Simulation summary

Bi2 Er5 (#63) was studied in r2SCAN+rVV10 (remark: 4f moments left out; the magnetic order is undecided), where its maximum local magnetic moment equals 0.20 μ_B, its Js equals 0.01 T, its absolute value of the spin polarization at EF equals 6 % and its magnetic energy difference ΔE = E_other − EFM (lowest-energy other order) equals 0.0 meV per magnetic atom.
Hf3 Li1 N4 (#139) was studied in r2SCAN, where its transport spin polarization (negative if minority spins dominate) equals 0.00 %, its minimum plasma frequency over all directions equals 4.13 eV, its ωp (maximum over directions) equals 5.39 eV, its electron mean free path–resistivity product λρ_0 equals 18.0 10⁻¹⁶ Ω m², its resistivity–mean free path product along the most favorable axis equals 16.2 10⁻¹⁶ Ω m² and its resistivity × electron MFP, worst axis equals 23.4 10⁻¹⁶ Ω m².
Within r2SCAN, Hf4 Lu1 N5 (#87) is found to have a net spin moment of 0.00 μ_B/atom.
Pb4Hf3TiO12 (Pm) was studied in HSE06, where its computed band-gap energy (incl. SOC) equals 3.65 eV, its density equals 9.53 g/cm^3 and its energy relative to competing phases equals 32 meV/atom.
Within r2SCAN, with independent particles, In1 N2 Zr4 (#194) is found to have a 365 nm k value of the film of 2.33 and a 365 nm refractive index (RI) of the film of 2.20.
Within r2SCAN+rVV10, for the best-conducting or the mean polarisation, Bi1 In2 Te3 (#164) (remark: above a zero of ε1 at 0.79 eV that is too damped to count) is found to have a lowest plasmon energy (best-conducting or mean polarization) of 14.19 eV.
Within r2SCAN, with HSE06's ε∞, Cu2MnSiS4 (I-4) is found to have a static dielectric constant ε0 of 8.0.
Within strained cells' stresses (r2SCAN+rVV10), Nb2 Se9 (#2) is found to have a longitudinal elastic constant cl (input to AMSET) of 37 GPa.
Sn2 Te3 (#166) was studied in HSE06+D3, where its computed VBM–CBM gap equals 0.00 eV.
Within rev-vdW-DF2, ordered AgIn0.5Al0.5Te2 (#82) is found to have a density of 5.56 g/cm^3 and an energy relative to competing phases of 1 meV/atom.
The (105) surface of HoCd3Pb (Imma) was studied in r2SCAN, where its work function equals 3.85 eV.
Within r2SCAN, Co2 Si3 (#164) is found to have a density of 5.81 g/cm^3, an energy relative to competing phases of 60 meV/atom, a crystal binding energy relative to isolated atoms of 5.06 eV per atom and a Fermi-level density of states of 0.32 per eV per atom.